{"formula": "reaction Ru(Me-amd)2(CO)2* + H* → Ru(Me-amd)(CO)2* + HMe-amd* on Ru(0001)", "case": "HMe-amd: N,N'-dimethylacetamidine, Me-amd: N,N'-dimethylacetamidinate", "xc": "harmonic transition-state theory on optB88-vdW//rev-vdW-DF2", "remark": "the same calculation in rev-vdW-DF2 missed its lab check on barriers; the saddle is only one stage's, and another may be higher; DFT didn't follow the whole path", "log10 of the forward rate coefficient in s⁻¹ per surface site at 200 °C, for unit coverages of the reactants": 6.1, "log10 of the forward rate coefficient in s⁻¹ per surface site at 300 °C, for unit coverages of the reactants": 7.5, "log10 of the forward rate coefficient in s⁻¹ per surface site at 400 °C, for unit coverages of the reactants": 8.5, "log10 of the backward rate constant in site⁻¹ s⁻¹ at 300 °C and unit coverages": -1.6}
{"formula": "elementary step CoCl2* + SiCl3* → CoCl* + SiCl4* on Si-terminated CoSi2(111)", "xc": "harmonic transition-state theory on optB88-vdW//rev-vdW-DF2", "remark": "the same calculation in rev-vdW-DF2 missed its lab check on barriers; further bonds break past the saddle", "log10 of the forward rate coefficient in s⁻¹ per surface site at 200 °C, for unit coverages of the reactants": 1.6, "log10 of the forward rate coefficient in s⁻¹ per surface site at 300 °C, for unit coverages of the reactants": 3.6, "log10 of the forward rate coefficient in s⁻¹ per surface site at 400 °C, for unit coverages of the reactants": 4.9, "log10 of the backward rate constant in site⁻¹ s⁻¹ at 300 °C and unit coverages": 9.4}